ωB97M-V//r²SCAN+rVV10 gives the reaction O-SnI3* + H2O → O-SnI2(OH)* + HI (co-reactant's ligand exchange; following O-H* + SnI4 → O-SnI3* + HI; the grafted Sn is bonded to two O of the surface; one surface proton has also moved) on hydroxylated wurtzite ZnO(0001), with 5.6 bridging OH per nm² (1.08 nm² cell) (remark: r2SCAN+rVV10 missed its lab check on barriers; other bonds change too; the barrier may be largely the molecule's release from another site; the polar slab has an unscreened field; the saddle may be that of another motion) an E$_a$ (relative to the adsorbed state) of 2.88 eV, an apparent activation energy (TS relative to the separated reactants) of 1.57 eV and an activation energy of the reverse reaction starting from the adsorbed products of 0.72 eV.
r²SCAN+rVV10 predicts that the reaction AsH2* + H* → AsH* + H2(g) (elimination from an adsorbed fragment; the group's H leaves with the other site's H) at the two atoms of one dimer (Ge-AsH2 and Ge-H) on otherwise H-covered Ge(001)-2×1 (2.56 nm² cell) (remark: not checked against measurements) has an activation barrier of 1.74 eV and an energetic span of the reaction path, desorption included (largest rise from any state to a later one) of 1.74 eV.
HSE06-D3(BJ)//r²SCAN+rVV10 with a ωB97M-V cluster correction gives the ligand transfer F* + CCl4 → Cl* + CFCl3, which hands Cl to a top Si atom (originally bonded to 3 O and 1 F) on amorphous SiO2 with 4.1 F per nm² (1.45 nm² cell) (remark: r2SCAN+rVV10 missed its lab check on barriers; a higher saddle may lie on the way; one patch of a glass that a learned potential made; the saddle covers only part of the step; the saddle may be that of another motion; the surface is metastable, as it has a lower form) an activation energy E$_a$, referenced to the adsorbed state of 2.50 eV, an energy of the transition state relative to the isolated reactants of 1.94 eV, an E$_a$,rev (from the adsorbed products) of 1.83 eV and an effective barrier including desorption, defined as the largest rise from any state to a later state of 2.50 eV.
HSE06-D3(BJ)//r²SCAN+rVV10 gives the reaction H(g) + SiH2Cl* → SiH2* + HCl(g) (abstraction by a radical) at a surface C atom on (111) surface of diamond covered with hydrogen except at the reaction site (a neighbouring C bears H, 0.88 nm² cell) (remark: r2SCAN+rVV10 missed its lab check on barriers) an E$_a$ (relative to the adsorbed state) of 0.51 eV, an apparent activation energy (TS relative to the separated reactants) of 0.48 eV, an activation energy of the reverse reaction starting from the adsorbed products of 0.62 eV and an energetic span of the reaction path, desorption included (largest rise from any state to a later one) of 0.51 eV.
ωB97M-V//r²SCAN+rVV10 gives the etch step *Y + *OH + HF(g) + H2O(g) → *Y-F + H2O(g) + H2O(g) (HF turning OH into H2O, with H2O as the proton's relay) on hydroxylated bixbyite Y2O3(111), with 3.1 bridging OH per nm² (1.94 nm² cell) (remark: not checked against measurements; a lower path may exist) an activation energy E$_a$, referenced to the adsorbed state of 0.39 eV, an energy of the transition state relative to the isolated reactants of -0.95 eV and an E$_a$,rev (from the adsorbed products) of 1.40 eV.
HSE06-D3(BJ)//r²SCAN+rVV10 predicts that the etch step (*Si)3Si(CH3) + HF(g) + HF(g) → (*Si)3SiF + CH4(g) + HF(g) (HF replacing CH3, with a second HF as the proton's relay) on slab of Si(111) in which every first-layer atom is bonded to one CH$_3$ (1.15 nm² cell) (remark: r2SCAN+rVV10 missed its lab check on barriers; a lower path may exist) has a forward barrier from the adsorbed state of 2.27 eV, an E(TS) − E(separated reactants) of 1.80 eV and a reverse barrier height measured from the adsorbed product state of 3.49 eV.
r²SCAN on r²SCAN+rVV10 geometries predicts that the reaction Si-C + CH3OH → Si-OCH3 + H-C of one molecule with one Si-C bond in SiCO glass without hydrogen (carbon content 9 at.%, represented by Si$_{42}$C$_{10}$O$_{64}$) (at one 1.93 Å bond picked as typical, with the attacked Si bonded to 2 O and 2 C, and the leaving C to 4 Si at angles of 109°, 113° and 117° to the bond) (remark: barely checked against measurements; the glass is a bond-switching model; other bonds change too; probably about 0.2 eV too low, to judge by coupled cluster on molecules; includes the molecule's move from another atom, where it may react more easily) has an E$_{TS}$ − E(lowest state of the molecule beside the bond) of 4.08 eV.
ωB97M-V//r²SCAN+rVV10 predicts that the etch step *GaCl2 + HCl(g) → *GaCl2-Cl + H (on 1 P), where Cl is shared with Ga (HCl splitting its H-Cl bond; once the site has reacted with 2 HCl) on pristine GaP(110) surface (1.25 nm² cell) (remark: not checked against measurements) has an E$_{act}$ relative to an intermediate state of 1.24 eV, an energy of the transition state relative to the isolated reactants of -0.03 eV and a backward barrier from an intermediate of 1.90 eV.
HSE06-D3(BJ)//r²SCAN+rVV10 predicts that the etch step (*Ge)(*Si)(*SiH)GeH + H2O(g) → (*Ge)(*Si)GeH(OH) + *SiH2 (H2O breaking the Ge-Si dimer bond) on H-terminated Si$_{0.5}$Ge$_{0.5}$(100)-(2×1) with one H per dimer atom (at the Ge that starts bonded to H at 1.54, Si at 2.40, Si at 2.46 and Ge at 2.44 Å, whose 2.46 Å bond breaks, 1.22 nm² cell) (remark: r2SCAN+rVV10 missed its lab check on barriers; one random arrangement of the alloy) has a forward barrier from the adsorbed state of 1.52 eV, an E(TS) − E(separated reactants) of 1.29 eV, a reverse barrier of 1.28 eV and a ΔE‡_overall (maximum of E$_j$ − E$_i$ with state j after state i) of 1.52 eV.
r²SCAN+rVV10 predicts that the ligand transfer Cl* + Hacnac → acnac* + HCl (acnac = 4-iminopent-2-en-2-olate), which hands acnac to a top Cu atom (originally bonded to 3 Cl) on CuCl(110) (1.60 nm² cell) (remark: this method missed its lab check on barriers; no saddle was found; other bonds change too; the product has a lower form; the whole slab distorted, so it may not be the real surface) has an activation energy E$_a$, referenced to the adsorbed state of 2.57 eV.
rev-vdW-DF2//r²SCAN+rVV10 gives the reaction CH3* → CH2* + H* (decomposition of an adsorbed fragment; the group's H moves to a surface N atom that is three or more bonds from its site, and its C atom bonds to a surface In atom that is two bonds from its site) at two bonded surface atoms (In-CH3 and N-H) on otherwise bare InN(11$\bar{2}$0) (1.40 nm² cell) (remark: r2SCAN+rVV10 missed its lab check on barriers) an activation barrier of 1.29 eV and a reverse barrier of 0.51 eV.
RPBE//r²SCAN+rVV10 predicts that the reaction AsH3(g) + CH3* → AsH2* + CH4(g) (exchange with a surface group; the molecule's H atom bonds to the surface group's C atom, and the rest of the molecule stays on the surface) at a surface Al atom on otherwise clean AlSb(110) (a neighbouring Sb bears H, 1.61 nm² cell) (remark: not checked against measurements) has an E$_a$ (relative to the adsorbed state) of 1.09 eV, an apparent activation energy (TS relative to the separated reactants) of 0.82 eV and an activation energy of the reverse reaction starting from the adsorbed products of 1.41 eV.
r²SCAN+rVV10 gives the reaction C5H5* → C5H4* + H* (ligand's decomposition on a metal; following CpH → C5H5* + H) on bare Al(111) (1.10 nm² cell) (remark: a lower path may exist) an activation barrier of 2.07 eV and a reverse barrier of 1.24 eV.
rev-vdW-DF2//r²SCAN+rVV10 predicts that the ligand transfer F* + Ga(NMe2)3 → NMe2* + GaF(NMe2)2, which hands NMe2 to a top Ga atom (originally bonded to 5 F) on fivefold site of GaF$_3$(01$\bar{1}$2) (2.01 nm² cell) (remark: r2SCAN+rVV10 missed its lab check on barriers; a higher saddle may lie on the way; a lower path may exist; the saddle may be that of another motion) has an activation energy E$_a$, referenced to the adsorbed state of 1.11 eV, an energy of the transition state relative to the isolated reactants of -1.77 eV and an E$_a$,rev (from the adsorbed products) of 0.58 eV.
RPBE//r²SCAN+rVV10 gives the ligand transfer Cl* + Hacac → acac* + HCl, which hands acac to a top Ga atom (originally bonded to 3 N and 2 Cl) on GaN (0001) slab carrying 0.75 Cl per top Ga (1.05 nm² cell) (remark: r2SCAN+rVV10 missed its lab check on barriers; a higher saddle may lie on the way; other bonds change too; the polar slab has an unscreened field) an activation energy E$_a$, referenced to the adsorbed state of 2.67 eV, an energy of the transition state relative to the isolated reactants of 2.89 eV and an E$_a$,rev (from the adsorbed products) of 0.29 eV.
rev-vdW-DF2//r²SCAN+rVV10 gives the reaction O-SnBr3* + H2O → O-SnBr2(OH)* + HBr (co-reactant's ligand exchange; following O-H* + SnBr4 → O-SnBr3* + HBr; the grafted Sn is bonded to one O and two OH of the surface) on β-Ga$_2$O$_3$(010), hydroxylated, terminal OH 5.8 nm⁻², bridging OH 5.8 nm⁻² (1.37 nm² cell) (remark: r2SCAN+rVV10 missed its lab check on barriers; a higher saddle may lie on the way; a lower path may exist; the barrier may be largely the molecule's release from another site; the products lie above the transition state; the saddle covers only part of the step) an E$_a$ (relative to the adsorbed state) of 1.09 eV, an apparent activation energy (TS relative to the separated reactants) of 0.30 eV and an energetic span of the reaction path, desorption included (largest rise from any state to a later one) of 1.49 eV.